Simulation summary

When a silver-on-mercury substitution (AgHg) in cinnabar-type mercury selenide [P3221] is calculated with r2SCAN+rVV10 with HSE06 band edges (remark: further charges may be stable), the transition level above valence band (+1/-1) is 0.24 eV and the transition level below conduction band (+1/-1) is 1.18 eV.
We ran DD-RSH-CAM on S vacancy in KPt2S3 [R-3m] and found that its transition level above valence band (-1/-2) is 2.47 eV and its transition level below conduction band (-1/-2) is 0.03 eV.
When a sulfur-on-chlorine substitution (SCl) in NbSeCl3 [P2/c] (4g (0.25, 0.05, 0.8)) is calculated with HSE06, the transition level above valence band (0/-1) is 0.91 eV and the transition level below conduction band (0/-1) is 0.90 eV.
When a native oxygen interstitial (O_i) in Zn7MgO8 [Cm] is calculated with HSE06, the transition level above valence band (+1/0) is 0.52 eV, the transition level below conduction band (+1/0) is 2.30 eV, the transition level above valence band (0/-2) is 2.73 eV and the transition level below conduction band (0/-2) is 0.09 eV.
We ran r2SCAN+rVV10 with HSE06 band edges on Li on Ca's site in rock-salt CaSe [Fm-3m] (remark: further charges may be stable) and found that its transition level above valence band (0/-1) is 0.32 eV and its transition level below conduction band (0/-1) is 2.65 eV.
When O on N's site next to Si on Ga's site in wurtzite GaN [P63mc] is calculated with HSE06, the transition level above valence band (+2/0) is 3.16 eV and the transition level below conduction band (+2/0) is 0.04 eV.
We ran HSE06 on the antimony vacancy (VSb) in Al4InSb5 [Imm2] (2b site (0, 0.5, 0.22)) (remark: further charges may be stable) and found that its transition level above valence band (+1/-1) is 0.73 eV, its transition level below conduction band (+1/-1) is 0.87 eV, its transition level above valence band (-1/-3) is 1.41 eV and its transition level below conduction band (-1/-3) is 0.19 eV.
We ran DD-RSH-CAM on the tellurium vacancy (VTe) in Cd3Te2Se [Cc] (Wyckoff site 4a, x = 0.38, y = 0.25, z = 0.64) (remark: further charges may be stable) and found that its transition level above valence band (+2/0) is 1.19 eV and its transition level below conduction band (+2/0) is 0.69 eV.